aminated monoclinic HfO2(001), with 3.8 bridging NH2 and 3.8 bridging OH per nm², band of the antisymmetric N-H stretch of NH2 bonded to two Hf (4 modes per cell), slab model with a cell area of 1.1 nm² / rev-vdW-DF2 (remark: such values missed their lab check in r2SCAN+rVV10) / intensity-weighted band centre (harmonic) 3456 cm-1
acid ionization of [Cr(NH₃)₂(H₂O)₄]³⁺ in water to H⁺ and the conjugate base [Cr(NH₃)₂(OH)(H₂O)₃]²⁺ / r2SCAN-D4/SMD//B3LYP-D4 with 12 explicit outer waters (remark: the same calculation in ωB97M-V/SMD missed its lab check; the method's mean absolute error on like measurements is 2.6 log units) / pKa (25 °C) 2.3
gas-phase dissociative electron attachment e⁻ + PH2(NHMe) → PH(NHMe) + H⁻ / r2SCAN-D4//ωB97X-D3(BJ) (remark: not checked against measurements) / minimum energy thermochemically required for the reaction at 0 K 2.36 eV
zinc-blende ZnSe [F4̄3m], B_Se / HSE06 hybrid DFT / d_min(B–Zn), q = -2 2.02 Å / off-center displacement of B (charge state -2) 0.07 Å